[r2SCAN+U] CaUF6 (space group Fm-3m): U 6d electron count per atom (filled states) = 1.1, mean energy of the filled uranium 6d states measured from the valence band edge = -5.58 eV, U 5f electron count per atom (filled states) = 2.6, mean energy of the filled uranium 5f states measured from the valence band edge = -1.27 eV, F 2p electron count per atom (filled states) = 5.5, mean energy of the filled fluorine 2p states measured from the valence band edge = -4.90 eV
[r2SCAN shifted to the HSE06 gap] Sr3CaBi2O9 (space group P-1): n(589 nm) at 19° from the a axis = 2.16, n(589 nm) at 12° from c = 2.20, refractive index at 589 nm for light polarized at 23° to b = 2.23
[r2SCAN+rVV10] Rb2GeBr2F4 (space group I4/mmm): Rb 4p electron count per atom (filled states) = 6.0, mean energy of the filled rubidium 4p states measured from the valence band edge = -8.00 eV, Ge 4s electron count per atom (filled states) = 0.7, mean energy of the filled germanium 4s states measured from the valence band edge = -7.58 eV, Ge 4p electron count per atom (filled states) = 0.9, mean energy of the filled germanium 4p states measured from the valence band edge = -4.22 eV
[r²SCAN] NiPt3 (space group Imm2): magnetic moment per atom = 0.47 μB/atom
[r²SCAN] AgAu7Ga3 (space group C2/m): first-neighbor distance r(Au–Ga) = 2.54 Å, first-neighbor distance r(Ag–Au) = 2.85 Å
[HSE] Y3AuO6 (space group P-1): calculated band gap = 3.60 eV
[r²SCAN] LaAcSn6 (space group P4/mmm): bulk resistivity times mean free path along the axis where the product is largest = 11.3 ×10⁻¹⁶ Ω m²
[r²SCAN] Pt5Cu2Au (space group Pbam): formation energy per atom = -0.09 eV/atom